Simulation summary

LAK on r2SCAN geometries run on amorphous In-Ga-Zn oxide (In:Ga:Zn = 2:1:3), O atom (bonded to 2 In and 1 Ga; 1.56 Å from the defect) at interstitial H (charge -1; as a hydroxyl; nearest metals Zn at 2.3 Å, In at 2.5 Å, Zn at 2.6 Å, In at 2.8 Å and In at 2.8 Å) (remark: such values missed their lab check; a learned potential made the glass; it may ionize in a larger cell; metals trap two of the electrons, and in HSE06 such forms are almost never as stable as charge +1) finished: nuclear quadrupole coupling constant C_Q of ¹⁷O = 2.19 MHz
HSE06 on r2SCAN geometries run on amorphous Ga-Zn-O with Ga:Zn = 1:2, O atom (bonded to 1 Ga and 3 Zn; 3.43 Å from the defect) at an O vacancy holding one H (charge +1; as H on metal; the missing O was bonded to 2 Ga and 1 Zn; nearest metals Ga at 2.1 Å, Zn at 2.3 Å, Ga at 2.4 Å, Ga at 3.0 Å and Zn at 3.2 Å) (remark: such values missed their lab check; a learned potential made the glass; includes a lasting rearrangement of the glass) finished: nuclear quadrupole coupling constant C_Q of ¹⁷O = 3.64 MHz
LAK on r2SCAN geometries run on amorphous In-Ga-Zn-O (In:Ga:Zn = 2:3:1), O atom (bonded to 1 In and 2 Ga; 3.21 Å from the defect) at an O vacancy with one H 2.6 Å away (charge -1; as H on metal; the missing O was bonded to 3 In; the metals nearest to the vacant site are In at 1.5 Å, In at 2.0 Å, In at 2.3 Å, Ga at 3.1 Å and Zn at 3.2 Å) (remark: such values missed their lab check; a learned potential made the glass; metals trap two of the electrons, and in HSE06 such forms are almost never as stable as charge +1) finished: nuclear quadrupole coupling constant C_Q of ¹⁷O = 5.56 MHz
HSE06 on r2SCAN geometries run on amorphous In-Zn-O with In:Zn = 1:5, O atom (bonded to 4 Zn; 3.63 Å from the defect) at an O vacancy (charge +2; the missing O was bonded to 4 Zn; nearest metals Zn at 2.0 Å, Zn at 2.1 Å, Zn at 2.3 Å, Zn at 2.5 Å and Zn at 3.3 Å) (remark: such values missed their lab check; a learned potential made the glass; includes a lasting rearrangement of the glass) finished: nuclear quadrupole coupling constant C_Q of ¹⁷O = -2.68 MHz